Simulation summary

We ran HSE06-D3(BJ)//r²SCAN+rVV10 on the reaction O-Hf(OMe)3* → O-HfH(OMe)2* + H2C=O (β-hydride elimination; following O-H* + Hf(OMe)4 → O-Hf(OMe)3* + MeOH; the grafted Hf is bonded to one O and one OH of the surface) on α-cristobalite SiO2(101) with 4.9 single silanols per nm² (1.63 nm² cell) (remark: not checked against measurements; the saddle may be that of another motion) and found that its reaction barrier is 2.58 eV, its E_a,rev (from adsorbed products) is 0.15 eV and its overall energy barrier including desorption (largest rise from any state to a later one) is 3.07 eV.
When the reaction Si-C + CH3OH → Si-OCH3 + H-C of one molecule with one Si-C bond in hydrogenated amorphous silicon carbonitride (SiCN:H) with 39% H (modelled as Si36N22C28H54) (at the bond with the lowest transition state found) is calculated with r²SCAN on r²SCAN+rVV10 geometries (remark: barely checked against measurements; the glass is a bond-switching model; probably about 0.2 eV too low, to judge by coupled cluster on molecules), the E_act with respect to the molecule's most favorable state next to the bond is 0.96 eV.
When the etch step *MoO + *F → MoOF(g) (the Mo is an adatom, and takes F from the terrace) on (110) surface of molybdenum carrying 0.9 F per nm² on the terrace (periodic surface cell, 1.12 nm² in area) is calculated with RPBE//r²SCAN+rVV10 (remark: not checked against measurements; a higher saddle may lie on the way), the activation energy E_a is 0.18 eV and the reverse activation barrier relative to the adsorbed products is 0.61 eV.
When the reaction SiCl4(g) + H* → SiCl3* + HCl(g) (exchange with a surface group; the two bonds swap partners) at a surface Si atom at a step's edge on H-terminated Si(001)-(2×1) with nonrebonded SB steps (slab model with a 4.73 nm² lateral cell) is calculated with ωB97M-V//r²SCAN+rVV10 with a CCSD(T) cluster correction (remark: not checked against measurements), the activation energy from the adsorbed state is 2.84 eV, the apparent barrier referenced to separated reactants is 2.47 eV, the E_a,rev (from adsorbed products) is 1.94 eV and the overall energy barrier including desorption (largest rise from any state to a later one) is 2.84 eV.
We ran rev-vdW-DF2//r²SCAN+rVV10 on the reaction HfCl4 → HfCl3* + Cl* (dissociative adsorption) on pristine GaN(10-10) surface (slab model with a 0.99 nm² lateral cell) (remark: r2SCAN+rVV10 missed its lab check on barriers) and found that its activation energy from the adsorbed state is 0.28 eV, its apparent barrier referenced to separated reactants is -3.14 eV and its activation energy of the reverse reaction is 0.03 eV.
We ran rev-vdW-DF2//r²SCAN+rVV10 on the reaction Ru(dmbd)(CO)3 → Ru(CO)3* + dmbd* (Ru(dmbd)(CO)3 = tricarbonyl(2,3-dimethylbutadiene)ruthenium) at a full inhibitor layer of pyridine (bound by pyridine → C5H4N* + ½ H2; 4.5 per nm²) on pristine TiN(100) (1.78 nm² of surface per supercell) (remark: not checked against measurements; from a constrained structure, not a true saddle; its electronic state is in doubt) and found that its activation barrier from the adsorbed state is 6.29 eV.
When the ligand transfer O* + SO2Cl2 → O-SO2Cl* + Cl*, which hands Cl to a top Ti atom (originally bonded to 5 O) on bare (110) surface of rutile TiO2 (periodic surface cell, 1.15 nm² in area) is calculated with r²SCAN+rVV10 (remark: not checked against measurements; a higher saddle may lie on the way; sensitive to the slab's thickness; the barrier may be largely the molecule's release from another site), the activation energy from the adsorbed state is 1.76 eV, the energy of the TS referenced to the separated reactants is 0.76 eV, the activation energy of the reverse reaction is 3.12 eV and the overall activation energy, taken as the largest climb from any state to a later one is 1.76 eV.
We ran HSE06-D3(BJ)//r²SCAN+rVV10 on the reaction W(CO)6 → W(CO)5* + CO on amorphous Al2O3 with 7.2 OH per nm² (1.11 nm² cell) (remark: r2SCAN+rVV10 missed its lab check on barriers; includes a surface proton's move; one patch of a glass that a learned potential made; other bonds change too; the slab has a lower form) and found that its activation barrier from the adsorbed state is 1.38 eV.
When the reaction H* + H* → H2(g) (recombinative desorption) at the two atoms of the upper terrace's last dimer (Ge-H and Ge-H) on otherwise bare Si(001)-2×1 surface with rebonded SB-type steps (slab model with a 4.73 nm² lateral cell) is calculated with r²SCAN+rVV10 (remark: this method missed its lab check on barriers; the steps were kept buckled, though a level form with spins is lower in some methods), the reaction barrier is 1.91 eV.
When the reaction SiH2Cl2(g) → SiH2Cl* + Cl* (dissociative adsorption) at the two atoms of one dimer (bare Si and bare Si) on H-precovered Si(001)-(2×1), reaction site excepted, with one Sn atom in the subsurface directly under the site (slab model with a 2.36 nm² lateral cell) is calculated with HSE06-D3(BJ)//r²SCAN+rVV10 (remark: r2SCAN+rVV10 missed its lab check on barriers), the activation energy from the adsorbed state is 0.02 eV, the apparent barrier referenced to separated reactants is -0.52 eV, the activation energy of the reverse reaction is 2.00 eV and the overall reaction barrier, maximum energy rise from any state to a subsequent state is 0.02 eV.
When the reaction SiH4(g) → SiH3* + H* (dissociative adsorption) at the two atoms of one dimer (bare Si and bare Si) on clean Si(001)-(2×1) with a single subsurface Sb dopant atom just under the site (slab model with a 2.36 nm² lateral cell) is calculated with RPBE//r²SCAN+rVV10 (remark: r2SCAN+rVV10 missed its lab check on barriers; a barrierless path may exist; its electronic state is in doubt), the activation energy from the adsorbed state is 0.39 eV, the apparent barrier referenced to separated reactants is 0.45 eV, the activation energy of the reverse reaction is 1.89 eV and the overall reaction barrier, maximum energy rise from any state to a subsequent state is 0.45 eV.
When the reaction GeH4(g) → GeH3* + H* (dissociative adsorption; GeH3 goes to the Sn atom and H to the Ge atom) at neighbouring atoms of two dimers in one row (bare Ge and bare Sn) on unpassivated, adsorbate-free Ge(001) surface, 2×1 (slab model with a 2.56 nm² lateral cell) is calculated with RPBE//r²SCAN+rVV10 (remark: r2SCAN+rVV10 missed its lab check on barriers), the activation energy from the adsorbed state is 0.58 eV, the apparent barrier referenced to separated reactants is 0.78 eV, the activation energy of the reverse reaction is 1.28 eV and the overall reaction barrier, maximum energy rise from any state to a subsequent state is 0.78 eV.
When the ligand transfer O* + SO2Cl2 → O-SO2Cl* + Cl*, which hands Cl to a top Mo atom (originally bonded to 6 O) on bare (010) surface of α-MoO3 (periodic surface cell, 1.29 nm² in area) is calculated with r²SCAN+rVV10 (remark: not checked against measurements; a lower path may exist; the slab may be too thin), the activation energy from the adsorbed state is 2.43 eV, the energy of the TS referenced to the separated reactants is 2.05 eV, the activation energy of the reverse reaction is 1.68 eV and the overall activation energy, taken as the largest climb from any state to a later one is 2.43 eV.
We ran HSE06-D3(BJ)//r²SCAN+rVV10 on the reaction Ru(dmbd)(CO)3 → Ru(dmbd)(CO)2* + CO (Ru(dmbd)(CO)3 = tricarbonyl(2,3-dimethylbutadiene)ruthenium) on (0001) surface of β-Si3N4 with 6.0 OH and 6.0 NH groups per square nanometre (1.50 nm² of surface per supercell) (remark: r2SCAN+rVV10 missed its lab check on barriers; the slab has a lower form) and found that its activation barrier from the adsorbed state is 1.58 eV and its transition-state energy referenced to the reactants at infinite separation is 0.90 eV.
We ran rev-vdW-DF2//r²SCAN+rVV10 on the reaction Al(CH3)3(g) + H* → Al(CH3)2* + CH4(g) (exchange with a surface group; the two bonds swap partners) at a surface C atom at a step's edge on H-covered 4H-SiC(0001) with bilayer steps (2.62 nm² cell) (remark: not checked against measurements) and found that its activation energy from the adsorbed state is 1.79 eV, its apparent barrier referenced to separated reactants is 1.33 eV, its E_a,rev (from adsorbed products) is 2.06 eV and its overall energy barrier including desorption (largest rise from any state to a later one) is 1.79 eV.
We ran r²SCAN+rVV10 on the etch step *WOCl2 + *Cl → WOCl3(g) (the W is an adatom, and takes Cl from the terrace) on W(110) with 3.5 Cl per nm² on its terrace (1.13 nm² cell) (remark: not checked against measurements; a higher saddle may lie on the way) and found that its activation energy E_a is 0.66 eV.